Simulation summary

Compound	Space group	Case	Method	Result
Fe2CoNi	P2/m	-	DFT (LDA)	DOS within ~0.2 eV of EF 1.491 states/eV per atom; average electron speed at the Fermi level 2.256 10⁵ m/s; spin polarization ratio near the Fermi energy 10.28 %; maximum site-projected spin moment 1.899 μB
hcp copper	-	at 9 GPa	DFT-PBE	DOS within ~0.2 eV of EF 0.320 states/eV per atom; average electron speed at the Fermi level 10.07 10⁵ m/s
MoVS4	P-6m2	-1.2% biaxial strain in the (0001) plane	optB88-vdW	DOS within ~0.2 eV of EF 0.349 states/eV per atom; spin polarization ratio near the Fermi energy -28.80 %; maximum site-projected spin moment 0.630 μB
GeGa2Te4	I-4m2	-	DFT (LDA)	DOS within ~0.2 eV of EF 0.547 states/eV per atom
LaAuAl3	I4mm, No. 107	-	DFT-PBEsol	DOS within ~0.2 eV of EF 0.255 states/eV per atom
GeSi3C3Sn	Cm	-	r2SCAN+D3(BJ)	DOS within ~0.2 eV of EF 0.064 states/eV per atom
CuCd	Pm-3m, No. 221	-	PBEsol+SOC	DOS within ~0.2 eV of EF 0.256 states/eV per atom; average electron speed at the Fermi level 13.87 10⁵ m/s
MgFeO2	R-3m, No. 166	+3% uniaxial strain along [1-100]	DFT-PBE	DOS within ~0.2 eV of EF 0.453 states/eV per atom; average electron speed at the Fermi level 1.968 10⁵ m/s; spin polarization ratio near the Fermi energy -100 %; maximum site-projected spin moment 3.499 μB; ΔE vs. the undeformed cell 5.345 meV atom⁻¹; uniaxial stress σ (positive in tension) 6.089 GPa
BaFe2PbO6	P4/mmm, No. 123	-	MS2	DOS within ~0.2 eV of EF 0.204 states/eV per atom; spin polarization ratio near the Fermi energy -15.92 %; maximum site-projected spin moment 3.121 μB
A15 Mo3Al	-	-	DFT-PBEsol	DOS within ~0.2 eV of EF 0.445 states/eV per atom
TiSnTaS6	-	sheet, +2.4% biaxial strain in its plane	DFT-PBEsol	DOS within ~0.2 eV of EF 0.196 states/eV per atom; ΔE vs. the undeformed cell 10.21 meV atom⁻¹; avg. in-plane σ2D (tension > 0) 1.882 N/m
RuRhGa2	Fm-3m, No. 225	-	MS2	DOS within ~0.2 eV of EF 0.268 states/eV per atom; average electron speed at the Fermi level 8.417 10⁵ m/s